DFT results

[HSE06] PbGeF6 in R-3: V/N = 17.4 Å³ per atom
[PBE] GeSi3C4 in Pmn21: ΔHf = -0.04 eV/atom